orthorhombic KScPb2S6 [Amm2, orthorhombic]
functional: DFT-PBEsol
electron effective mass: 0.46 m_0

Sn2SSe3 [P-3m1], P-3m1 order with 12% unlike pairs
functional: LDA (VWN)
remark: doubtful: it includes the strain energy of another functional's geometry
total energy with respect to the P3m1-ordered phase: 0.066 meV per atom

monoclinic InSe [C2/m, monoclinic]
functional: PET-OMat-S+D3(BJ) (machine-learned potential)
cell volume per atom: 25.2 A^3/atom

HfZrP2Br2, sheet, on the lattice of HfZrP2Cl2
functional: HSE06@PBE
theoretical lowest direct band-gap energy E_dir: 2.780 eV